Formula	Case	Functional	Remark	(+2/+1) charge transition level above the VBM of amorphous Si3N4 [eV]	(+2/0) charge transition level above the VBM of amorphous Si3N4 [eV]
missing O atom near the SiO2-on-Si3N4 interface	distance from interface 1 into the amorphous Si3N4: 0.2 Å	r2SCAN	one site in one model; one charge is only metastable; the glass itself may hold the carrier; the defect moves or rebonds away from this site; the same calculation in HSE06 missed its lab check	-0.29	-0.80